## Ir₃Os₂V₇Ta₄ [P1, #1]
r2SCAN results
density: 14.32 g/cm³
energy above competing phases: 48 meV/atom
cohesive energy: 6.84 eV/atom
states at Fermi level: 0.67 per eV per atom